Calculated properties

Calculations on gaseous NiO(OH) (name: hydroxooxonickel) with binary-encounter-Bethe (BEB) theory on G0W0 levels//ωB97X-D3(BJ) (remark: not checked against measurements) yield a total ionisation cross section σ_ion for 100 eV electrons of 7.10 Å², a total ionisation cross section σ_ion for 200 eV electrons of 6.56 Å², a total ionisation cross section σ_ion for 500 eV electrons of 4.47 Å² and a total ionisation cross section σ_ion for 1000 eV electrons of 2.91 Å².